First-principles data

Within r2SCAN meta-GGA, ZrAuSn (space group P-6m2) is found to have a mass density of 10.88 g/cc, a mean distance to the closest neighbouring atom of 2.825 Å, a unit-cell edge length a of 4.643 Å, a c lattice constant of 6.653 Å and a minimum Au–neighbor distance d_min of 2.697 Å.
Ni11Si5 (space group No. 221) was studied in r2SCAN meta-GGA, where its mass density equals 7.728 g/cc, its mean distance to the closest neighbouring atom equals 2.356 Å, its unit-cell edge length a equals 5.528 Å and its ⟨d⟩ from the Ni site to its 8 NNs equals 2.401 Å.
Within r2SCAN meta-GGA, Co7PtNi2 (space group No. 156) is found to have a mass density of 10.61 g/cc, a mean distance to the closest neighbouring atom of 2.446 Å, a unit-cell edge length a of 2.540 Å, a c lattice constant of 20.30 Å and a ⟨d⟩ from the Pt site to its 12 NNs of 2.616 Å.
Mn3Si (space group No. 223) was studied in GGA-PBEsol, where its mass density equals 7.468 g/cc, its mean distance to the closest neighbouring atom equals 2.270 Å, its unit-cell edge length a equals 4.410 Å and its ⟨d⟩ from the Mn site to its 14 NNs equals 2.563 Å. Measurements on Mn3Si (β) find a density of 6.6 g/cm³ (phase stable above 600°, X-ray).
RhSBr (space group No. 156) was studied in r2SCAN+rVV10, where its mass density equals 5.782 g/cc, its mean distance to the closest neighbouring atom equals 2.414 Å, its unit-cell edge length a equals 3.456 Å, its c lattice constant equals 5.965 Å and its ⟨d⟩ from the S site to its 3 NNs equals 2.314 Å.
Within r2SCAN meta-GGA, Ga3Y4BN8 (space group No. 156) is found to have a mass density of 5.008 g/cc, a mean distance to the closest neighbouring atom of 1.981 Å, a unit-cell edge length a of 3.492 Å, a c lattice constant of 21.59 Å and a ⟨d⟩ from the Y site to its 4 NNs of 2.211 Å.
YRh2InGe (space group No. 129) was studied in r2SCAN meta-GGA, where its mass density equals 8.489 g/cc, its mean distance to the closest neighbouring atom equals 2.627 Å, its unit-cell edge length a equals 4.129 Å, its c lattice constant equals 11.06 Å and its ⟨d⟩ from the In site to its 4 NNs equals 2.739 Å.
MnCo2Al5 (space group I4/mmm) was studied in GGA-PBEsol, where its mass density equals 5.021 g/cc, its mean distance to the closest neighbouring atom equals 2.484 Å, its unit-cell edge length a equals 3.848 Å, its c lattice constant equals 13.75 Å and its ⟨d⟩ from the Mn site to its 12 NNs equals 2.734 Å.
Within r2SCAN+D3(BJ), Zr2NbPtS8 (space group No. 44) is found to have a mass density of 4.812 g/cc, a mean distance to the closest neighbouring atom of 2.482 Å, a unit-cell edge length a of 3.519 Å, a unit-cell edge length b of 23.18 Å, a c lattice constant of 6.151 Å and a ⟨d⟩ from the Pt site to its 6 NNs of 2.515 Å.
Zr2Au4Cd3 (space group No. 12) was studied in r2SCAN meta-GGA, where its mass density equals 12.45 g/cc, its mean distance to the closest neighbouring atom equals 2.862 Å, its unit-cell edge length a equals 8.191 Å, its unit-cell edge length b equals 4.731 Å, its c lattice constant equals 8.999 Å and its lattice angle β of the conventional cell equals 90.03 degrees.
Within r2SCAN+D3(BJ), ordered Zr0.2Ti0.8O2 (space group No. 164) is found to have a mass density of 4.059 g/cc, a mean distance to the closest neighbouring atom of 1.996 Å, a unit-cell edge length a of 3.036 Å, a c lattice constant of 22.68 Å and a ⟨d⟩ from the O site to its 3 NNs of 1.996 Å.
In4BSb5 (space group No. 166) was studied in r2SCAN meta-GGA, where its mass density equals 6.970 g/cc, its mean distance to the closest neighbouring atom equals 2.890 Å, its unit-cell edge length a equals 4.099 Å, its c lattice constant equals 52.99 Å and its ⟨d⟩ from the B site to its 6 NNs equals 2.664 Å.
Within GGA-PBEsol, Cs2NpCl6 (space group No. 225) is found to have a mass density of 4.050 g/cc, a mean distance to the closest neighbouring atom of 2.838 Å, a unit-cell edge length a of 10.55 Å and a Cl-site bond distance averaged over the first neighbor shell of 2.583 Å.
YHgPb (space group No. 186) was studied in GGA-PBEsol, where its mass density equals 10.76 g/cc, its mean distance to the closest neighbouring atom equals 3.042 Å, its unit-cell edge length a equals 5.050 Å, its c lattice constant equals 6.940 Å and its ⟨d⟩ from the Y site to its 14 NNs equals 3.408 Å.
Within r2SCAN meta-GGA, SrSi4O9 (space group P-6c2) is found to have a mass density of 3.421 g/cc, a mean distance to the closest neighbouring atom of 1.701 Å, a unit-cell edge length a of 6.400 Å, a c lattice constant of 9.415 Å and a ⟨d⟩ from the Sr site to its 6 NNs of 2.677 Å.
Within HSE06+D3, CuH4WNTe4 (space group No. 82) is found to have a mass density of 5.659 g/cc, a mean distance to the closest neighbouring atom of 1.852 Å, a unit-cell edge length a of 8.880 Å, a c lattice constant of 5.775 Å and a ⟨d⟩ from the Cu site to its 6 NNs of 2.690 Å.
GaSe (space group P63/mmc) was studied in r2SCAN meta-GGA, where its mass density equals 5.001 g/cc, its mean distance to the closest neighbouring atom equals 2.663 Å, its unit-cell edge length a equals 4.613 Å, its c lattice constant equals 5.359 Å and its minimum Ga–neighbor distance d_min equals 2.663 Å. In experiments on GaSe (phase not stated), the density is 5.03 g/cm³ (298 K).
CdScSbS (space group No. 160) was studied in GGA-PBEsol, where its mass density equals 4.412 g/cc, its mean distance to the closest neighbouring atom equals 2.574 Å, its unit-cell edge length a equals 4.313 Å, its c lattice constant equals 21.81 Å and its ⟨d⟩ from the Sc site to its 4 NNs equals 2.698 Å.
InSbSeTe2 (space group No. 160) was studied in r2SCAN+D3(BJ), where its mass density equals 6.297 g/cc and its mean distance to the closest neighbouring atom equals 2.921 Å.
Within r2SCAN+D3(BJ), CH3PbNO (space group No. 62) is found to have a mass density of 4.279 g/cc, a mean distance to the closest neighbouring atom of 1.502 Å, a unit-cell edge length a of 8.163 Å, a unit-cell edge length b of 6.782 Å, a c lattice constant of 7.073 Å and a ⟨d⟩ from the Pb site to its 3 NNs of 1.737 Å.
Sr2IrPtO6 (space group No. 164) was studied in GGA-PBEsol, where its mass density equals 7.907 g/cc, its mean distance to the closest neighbouring atom equals 2.150 Å, its unit-cell edge length a equals 5.356 Å, its c lattice constant equals 5.567 Å and its ⟨d⟩ from the Sr site to its 6 NNs equals 2.679 Å.
ordered Cs0.25Rb0.25K0.5CaAs (space group No. 107) was studied in HSE06 hybrid DFT, where its mass density equals 2.987 g/cc, its mean distance to the closest neighbouring atom equals 3.133 Å, its unit-cell edge length a equals 7.285 Å, its c lattice constant equals 15.85 Å and its ⟨d⟩ from the As site to its 4 NNs equals 2.969 Å.
Y2Si2O7 (space group No. 227) (-1% uniaxial strain parallel to [110]) was studied in r2SCAN meta-GGA, where its mass density equals 5.191 g/cc, its mean distance to the closest neighbouring atom equals 1.890 Å, its shortest bond length from Y to its first coordination sphere equals 2.078 Å, its distance from Y to its farthest first-shell neighbor equals 2.080 Å and its mean strain normal to the load axis equals 0.261 %. When unstrained Y2Si2O7 (phase not stated) is measured, the density is 4.06 g/cm³.
MoGa (space group No. 141) was studied in GGA-PBEsol, where its mass density equals 9.060 g/cc, its mean distance to the closest neighbouring atom equals 2.518 Å, its unit-cell edge length a equals 3.558 Å, its c lattice constant equals 19.19 Å and its ⟨d⟩ from the Mo site to its 9 NNs equals 2.782 Å.